* Ba3BiO [Pm-3m], (110) surface, ending in half a plane of Ba over BaBiO: r2SCAN+rVV10 Ba surface-atom displacement along the outward normal, referenced to the slab center -0.15 Å
* NdCoGe3 [I4mm, tetragonal], (100) surface, terminated by NdCoGe3 over NdCoGe3: r2SCAN meta-GGA Nd surface-atom displacement along the outward normal, referenced to the slab center -0.18 Å, Ge surface-atom displacement along the outward normal, referenced to the slab center 0.10 Å, Co surface-atom displacement along the outward normal, referenced to the slab center -0.19 Å